Calculated properties

GaPt7 [Fm-3m] by MACE-MPA-0 (machine-learned potential) (remark: without LO-TO splitting) -> highest optical phonon frequency at Γ 193 cm-1